Calculations on the initial uptake of tetrakis(dimethylamido)molybdenum with no inhibitor on wurtzite CoO(0001) with 5.7 bridging OH per nm² (a model of cobalt's native oxide) versus amorphous SiO2 with 4.1 OH per nm² (precursor pressure of 10 Pa) with transition-state theory on r2SCAN+rVV10 (no better than guessing on published processes) (remark: this method missed its lab check on sticking probabilities; first steps on ideal surfaces, not a film's selectivity; one patch of a glass that a learned potential made; the slab has a lower form; this approach missed its lab check on selectivity; uptake on SiO2 may be too high) yield a log10 of the uptake rate on oxidised Co over that on SiO2 (150 °C) of 0.0, a log10 of the uptake rate on oxidised Co over that on SiO2 (250 °C) of 0.0 and a log10 of the uptake rate on oxidised Co over that on SiO2 (350 °C) of 0.0.